Computed values

Task: estimate the r2SCAN+rVV10 result for the reaction P-O + NH3 → P-NH2 + H-O of one molecule with one P-O bond in Si32P4O74 supercell representing PSG with Si/P = 8 (attack on the P of one PO4 unit, at a 1.58 Å bond selected for a low-lying product, leaving O shared by 1 P and 1 Si at an angle of 147°) (remark: barely checked against measurements; the glass is a bond-switching model; other bonds change too; probably about 0.2 eV too low, to judge by coupled cluster on molecules; the highest of 2 saddles; the H passes by way of another atom; includes the molecule's move from another atom, where it may react more easily; a higher saddle may lie on the way).
Answer: energy barrier relative to the most stable pre-reaction complex at the bond 1.62 eV

Q: What does HSE06-D3(BJ)//r2SCAN+rVV10 give for the etch step (*O)3SiH + HF(g) + NH3(g) → (*O)2SiHF + *OH + NH3(g) (HF breaking the Si-O back bond, with NH3 as the proton's relay) on α-cristobalite SiO2(101) with 4.9 Si-H per nm² (1.63 nm² surface cell) (remark: r2SCAN+rVV10 missed its lab check on barriers; a higher saddle may lie on the way; the saddle covers only a later part of the step)?
A: The activation energy from the adsorbed state is 0.58 eV and the TS energy relative to isolated reactants is -0.33 eV.

Q: What does HSE06-D3(BJ)//r2SCAN+rVV10 give for the reaction Ga(CH3)3(g) → Ga(CH3)2* + CH3* (dissociative adsorption; Ga(CH3)2 goes to the N atom and CH3 to the Ga atom) at two bonded surface atoms (bare Ga and bare N) on adsorbate-free GaN(10-10) with one In incorporated in the top layer at the closest like site not bonded to the reaction center (1.32 nm² surface cell) (remark: r2SCAN+rVV10 missed its lab check on barriers)?
A: The activation energy from the adsorbed state is 0.04 eV, the ETS relative to separated reactants is -1.81 eV and the reverse activation energy is 0.86 eV.

Q: What does r2SCAN+rVV10 give for the etch step CF4(g) → CF3 (on 1 Cu) + F (on 2 Cu) (CF4 breaking its C-F bond) on uncovered Cu(100) surface (1.01 nm² surface cell) (remark: not checked against measurements)?
A: The activation energy from the adsorbed state is 1.67 eV, the transition state energy with respect to the separated reactants is 1.45 eV, the reverse activation energy is 1.97 eV and the Ea,overall (largest rise from any state to a later one) is 1.67 eV.

Task: estimate the r2SCAN+rVV10 result for the etch step *AlCl + *OH + HCl(g) → *AlCl-Cl + H2O(g) (HCl turning OH into H2O) on chlorinated α-Al2O3(0001), with 5.1 terminal Cl and 5.1 bridging OH per nm² (1.37 nm² surface cell) (remark: not checked against measurements).
Answer: activation energy from the adsorbed state 1.38 eV and transition state energy with respect to the separated reactants 1.19 eV

Q: What does ωB97M-V//r2SCAN+rVV10 give for the reaction APTES → C9H22NO3Si* + H* (by N-H scission, opening one of the surface's Si-N bonds; APTES = (3-aminopropyl)triethoxysilane) on amorphous Si3N4 with 4.3 NH2 and 4.3 NH per 100 Å² of surface (1.16 nm² supercell) (remark: r2SCAN+rVV10 missed its lab check on barriers; crowded by its periodic images; its edge-sharing tetrahedra may be unusually reactive; one patch of a glass that a learned potential made; the slab has a lower form)?
A: The activation barrier from the adsorbed state is 1.53 eV and the ETS relative to the separated reactants is 0.11 eV.

Task: estimate the HSE06-D3(BJ)//r2SCAN+rVV10 result for the reaction SiHCl3(g) → SiCl3* + H* (dissociative adsorption) at the two atoms of one dimer (bare Ge and bare Ge) on otherwise H-covered Ge(001)-2×1 (2.56 nm² cell) (remark: r2SCAN+rVV10 missed its lab check on barriers).
Answer: activation energy from the adsorbed state 0.59 eV, ETS relative to separated reactants 0.02 eV, reverse activation energy 2.11 eV and Ea,overall (largest energy increase from any state to a later one) 0.59 eV

Q: What does RPBE//r2SCAN+rVV10 give for the etch step (*Ge)(*GeH)(*Si)Si(OH) + HF(g) + HF(g) → (*Ge)(*GeH)SiF(OH) + *SiH + HF(g) (HF breaking the Si-Si back bond, with a second HF as the proton's relay) on Si0.5Ge0.5(100) surface with OH on the Si atom and H on the Ge atom of every dimer, on alternating sides of the dimer row (reacting Si initially bonded to O (1.66 Å), Si (2.36 Å), Ge (2.40 Å) and Ge (2.47 Å), breaking the 2.36 Å bond, cell area 1.22 nm²) (remark: r2SCAN+rVV10 missed its lab check on barriers; one random arrangement of the alloy)?
A: The activation energy from the adsorbed state is 1.61 eV, the TS energy relative to isolated reactants is 0.91 eV and the E(TS) − E(adsorbed products) is 1.55 eV.